First-principles data

| crystal | space group | theory | energy of formation [eV/atom] |
|---|---|---|---|
| Rb2ScSi4O10F | I4/m, #87 | r²SCAN | -3.1 |